DFT results

crystal & symmetry & case & theory & result \\
\hline
TlSe-type In0.5Ga0.5Se & - & under biaxial strain of +2.4% in the (001) plane & r2SCAN & volume 27.1 Å³ per atom \\
O8 Pb1 S2 Zn1 & P-3 & - & MACE-MPA-0 (machine-learned potential) & shear modulus (Hill average) 17.10 GPa; Young's modulus (Hill average) 45.10 GPa; elastic constant C11 69.12 GPa; elastic constant C12 17.94 GPa; elastic constant C13 33.05 GPa; elastic constant C33 70.44 GPa \\
Re1 S3 Se1 Sn1 & C2/m & - & rev-vdW-DF2 & density of states within about 0.4 eV of the Fermi level 0.307 states/eV per atom \\
M-fergusonite lutetium orthoniobate & - & uniaxially strained by +2% along [010], zero transverse strain & HSE06 & mean distance to the nearest neighbour 1.937 Å; shortest distance from O to its first shell of neighbours 1.843 Å; longest distance from O to its first shell of neighbours 1.913 Å \\